DFT results

Calculations on the vacancy–vacancy complex (V_C–V_Si) in 4H-carborundum (4H polytype, charge -1, spin 1/2, on the quasi-cubic site of C and the quasi-cubic site of Si, about Cs symmetry, nucleus: C with 3 Si at 1.82 to 1.84 Å, with the most spin) with HSE06 hybrid DFT yield a principal ¹³C hyperfine value (smallest in size) of 62.2 MHz, a principal ¹³C hyperfine value (middle in size) of 62.2 MHz, a principal ¹³C hyperfine value (largest in size) of 226 MHz and a core-polarization part of the isotropic ¹³C hyperfine coupling of -62.6 MHz.
With BEEF-vdW on rev-vdW-DF2 geometries, we obtain for an ordered monolayer of the phosphonic acid C18H39O3P (R-PO(OH)2 → RPO3* + H2, R = octadecyl) on clean Mo(110) (molecules packed at 4.09 per nm², 2 to a cell) (remark: this kind of calculation missed its lab check; such changes were mostly too negative) a change in work function on coating of -1.32 eV.